When PtSb(10-10)/SrHfO3(001) is calculated with r²SCAN+rVV10 (remark: this method failed a lab check: work of separation), the separation work is 0.672 J/m^2.